DFT results

Ba-substituted perovskite SrTiO3 (1 Ba on Sr sites per 4 formula units), (111) film clamped to the lattice of SrRuO3, space group Pm, pseudocubic axes a ≤ b ≤ c / PBEsol on r2SCAN+rVV10 geometries (remark: not checked against measurements; for one orientation of the dopants) / mean Born effective charge Z*aa of Ba: 2.74 e / average Ba Born charge Z* parallel to b: 2.77 e / average c-axis Born charge of barium: 2.77 e / mean Born effective charge Z*aa of Sr: 2.57 e / average Sr Born charge Z* parallel to b: 2.57 e / average c-axis Born charge of strontium: 2.57 e
BaZrO3 with the perovskite structure, coherently strained (001) film, biaxial ε∥ = -3%, I4/mcm symmetry, referred to pseudocubic axes with b ≥ a / PBEsol on r2SCAN+rVV10 geometries (remark: not checked against measurements) / mean Born effective charge Z*aa of Ba: 2.69 e / average Ba Born charge Z* parallel to b: 2.69 e / average c-axis Born charge of barium: 2.86 e / mean Born effective charge Z*aa of Zr: 6.23 e / average Zr Born charge Z* parallel to b: 6.23 e / average c-axis Born charge of zirconium: 5.79 e
anatase TiO2 with 1 Ba for Ti and 2 Ta for Ti in 8 formula units, lowest arrangement found, stress-free, space group P2, the ideal anatase cell's axes a ≤ b / PBEsol on r2SCAN+rVV10 geometries (remark: not checked against measurements) / mean Born effective charge Z*aa of Ba: 2.63 e / average Ba Born charge Z* parallel to b: 2.63 e / average c-axis Born charge of barium: 3.20 e / mean Born effective charge Z*aa of O: -2.90 e / average O Born charge Z* parallel to b: -2.90 e / average c-axis Born charge of oxygen: -2.63 e
Ca-substituted perovskite BaTiO3 (4 Ca on Ba sites per 8 formula units), zero-stress SQS, single configuration, sp. gr. Pmm2, pseudocubic c ≥ b ≥ a / PBEsol on r2SCAN+rVV10 geometries (remark: not checked against measurements) / mean Born effective charge Z*aa of Ba: 2.67 e / average Ba Born charge Z* parallel to b: 2.72 e / average c-axis Born charge of barium: 2.96 e / mean Born effective charge Z*aa of Ca: 2.56 e / average Ca Born charge Z* parallel to b: 2.55 e / average c-axis Born charge of calcium: 2.60 e
perovskite BaSnO3, (001) film at +1% biaxial strain, space group P4/mmm, pseudocubic axes a ≤ b / PBEsol on r2SCAN+rVV10 geometries (remark: not checked against measurements) / mean Born effective charge Z*aa of Ba: 2.77 e / average Ba Born charge Z* parallel to b: 2.77 e / average c-axis Born charge of barium: 2.78 e / mean Born effective charge Z*aa of Sn: 4.47 e / average Sn Born charge Z* parallel to b: 4.47 e / average c-axis Born charge of tin: 4.43 e